CrAg2 (space group Cmcm)
functional: vdW-DF-cx
remark: not the ground state
magnetic moment per atom: 1.42 μB/atom